Simulation summary

## rhombohedral Sc₃GaN₄ (R3̄m)
AM05 results
calculated min. direct gap: 1.475 eV

## trigonal Co₇Pd₃ (P3m1), uniaxial strain ∥ [11̄00]: -1%
DFT-PBE results
net magnetization: 1.31 Bohr magnetons per atom

## orthorhombic Ba₂Co₃AgO₆ (Fmmm)
PBE+U results
heat of formation: -1.73 eV per atom

## monoclinic Ta₂Mo₂S₅Se₃ (Pm), +1% equibiaxial strain in (001)
PBE+D3(BJ) results
a-axis lattice constant: 5.729 Å
unit cell dimension b: 3.310 Å
c lattice constant: 12.21 Å
ρ_calc: 6.817 g/cm^3
average nearest-neighbor distance ⟨dNN⟩: 2.461 Å
shortest Mo–neighbor distance in the first coordination shell: 2.420 Å

## Cu5Co3 (P-6m2), at 12 GPa
AM05 results
calculated bandgap: 0.00 eV

## tetragonal Sr₂TiSnO₆ (P4/mmm), at the lattice parameters of Ba₂TiSnO₆
DFT-PBE results
remark: doubtful
reciprocal of the direction-averaged inverse hole effective mass: 1.151 m_0

## trigonal Hf₃Nb₃C₄ (P3m1), at a pressure of 12 GPa
SCAN results
density of electronic states g(E) within roughly 0.2 eV on either side of the Fermi level: 0.517 states/eV per atom

## tetragonal PtCoAl₄ (P4/mmm)
DFT-PBEsol results
heat of formation: -0.53 eV per atom

## trigonal CdHgS₂ (P3m1)
MACE-MPA-0+D3(BJ) (machine-learned potential) results
lowest q = 0 optical phonon frequency ν_opt (minus sign if imaginary): 26.97 1/cm

## MgZnO2 (R3m), +1.6% biaxial strain in the (0001) plane, other dimensions held
DFT-PBE results
strain energy per atom: 5.387 meV/atom
mean in-plane stress (negative in compression): 4.448 GPa

## orthorhombic Hf₂ZrTiN₄ (Cmmm)
DFT-PBE results
density of electronic states g(E) within roughly 0.2 eV on either side of the Fermi level: 0.364 states/eV per atom

## CsCl-type LaZn, -1% equibiaxial strain in (111)
DFT (LDA) results
density of electronic states g(E) within roughly 0.2 eV on either side of the Fermi level: 0.938 states/eV per atom
average vF: 4.784 10⁵ m/s
strain energy per atom: 1.772 meV/atom
mean in-plane stress (negative in compression): -1.220 GPa